Calculated properties

At the DFT (r2SCAN) level, Y2Ir2Cu (space group C2/c) shows a ⟨V_Bader⟩(Y) of 15.1 Å³, a ⟨V_Bader⟩(Ir) of 25.4 Å³ and a ⟨V_Bader⟩(Cu) of 16.7 Å³.
At the r2SCAN+rVV10 level, C16H22N10O10 (space group P-1) shows a ⟨V_Bader⟩(C) of 9.3 Å³, a ⟨V_Bader⟩(H) of 5.8 Å³, a ⟨V_Bader⟩(O) of 15.4 Å³ and a ⟨V_Bader⟩(N) of 7.7 Å³.
According to DFT (r2SCAN), YNi4ZnGa2 (space group R-3m) has a ⟨V_Bader⟩(Y) of 15.5 Å³, a ⟨V_Bader⟩(Ni) of 14.6 Å³, a ⟨V_Bader⟩(Zn) of 10.9 Å³ and a ⟨V_Bader⟩(Ga) of 14.3 Å³.
At the DFT (r2SCAN) level, La6Ru2Sn (space group C2/m) shows a ⟨V_Bader⟩(La) of 27.2 Å³, a ⟨V_Bader⟩(Ru) of 27.6 Å³ and a ⟨V_Bader⟩(Sn) of 46.8 Å³.
According to DFT (r2SCAN), NaIF6 (space group R-3) has a ⟨V_Bader⟩(Na) of 8.3 Å³, a ⟨V_Bader⟩(I) of 11.9 Å³ and a ⟨V_Bader⟩(F) of 17.5 Å³.
According to r2SCAN+rVV10, Pb4SeCl6 (space group Cm) has a ⟨V_Bader⟩(Pb) of 24.0 Å³, a ⟨V_Bader⟩(Se) of 32.9 Å³ and a ⟨V_Bader⟩(Cl) of 27.4 Å³.
At the DFT (r2SCAN) level, tetragonal Y₂Pd₃GaAl₄ intermetallic (space group No. 115) shows a ⟨V_Bader⟩(Y) of 16.3 Å³, a ⟨V_Bader⟩(Pd) of 30.1 Å³, a ⟨V_Bader⟩(Ga) of 22.9 Å³ and a ⟨V_Bader⟩(Al) of 9.8 Å³.
At the r2SCAN+U level, monoclinic H₂Mn₃O₁₆P₄Pb₂ (space group No. 14) shows a ⟨V_Bader⟩(Pb) of 22.4 Å³, a ⟨V_Bader⟩(Mn) of 10.4 Å³, a ⟨V_Bader⟩(H) of 1.1 Å³, a ⟨V_Bader⟩(P) of 2.8 Å³ and a ⟨V_Bader⟩(O) of 15.2 Å³.
At the r2SCAN+rVV10 level, monoclinic C₇H₅Cl₂NS (space group No. 14) shows a ⟨V_Bader⟩(C) of 9.8 Å³, a ⟨V_Bader⟩(H) of 5.5 Å³, a ⟨V_Bader⟩(N) of 13.3 Å³, a ⟨V_Bader⟩(S) of 31.6 Å³ and a ⟨V_Bader⟩(Cl) of 28.1 Å³.
According to DFT (r2SCAN), Sr2Ni5B4 (space group C2/m) has a ⟨V_Bader⟩(Sr) of 16.7 Å³, a ⟨V_Bader⟩(Ni) of 13.8 Å³ and a ⟨V_Bader⟩(B) of 9.3 Å³.
According to DFT (r2SCAN), SrIr2In2 (space group P21/m) has a ⟨V_Bader⟩(Sr) of 18.9 Å³, a ⟨V_Bader⟩(Ir) of 27.2 Å³ and a ⟨V_Bader⟩(In) of 20.3 Å³.
According to DFT (r2SCAN), cubic Co₅GaS₈ (cobalt gallium sulfide) (space group No. 216) has a ⟨V_Bader⟩(Co) of 10.0 Å³, a ⟨V_Bader⟩(Ga) of 12.8 Å³ and a ⟨V_Bader⟩(S) of 19.2 Å³.
At the DFT (r2SCAN) level, orthorhombic GeNa₂P₂ (space group No. 72) shows a ⟨V_Bader⟩(Na) of 10.6 Å³, a ⟨V_Bader⟩(Ge) of 16.7 Å³ and a ⟨V_Bader⟩(P) of 38.8 Å³.
According to r2SCAN+rVV10, rhombohedral As₃Te₄Y₈Zn (space group No. 166) has a ⟨V_Bader⟩(Y) of 16.6 Å³, a ⟨V_Bader⟩(Zn) of 33.2 Å³, a ⟨V_Bader⟩(As) of 34.3 Å³ and a ⟨V_Bader⟩(Te) of 40.0 Å³.
At the DFT (r2SCAN) level, rhombohedral Fr₅Rb₃F₈ (francium rubidium fluoride) (space group No. 166) shows a ⟨V_Bader⟩(Fr) of 39.2 Å³, a ⟨V_Bader⟩(Rb) of 27.6 Å³ and a ⟨V_Bader⟩(F) of 18.4 Å³.
According to DFT (r2SCAN), TaNb3W2Mo6 (space group Immm) has a ⟨V_Bader⟩(Ta) of 16.0 Å³, a ⟨V_Bader⟩(Nb) of 14.5 Å³, a ⟨V_Bader⟩(W) of 18.2 Å³ and a ⟨V_Bader⟩(Mo) of 16.7 Å³.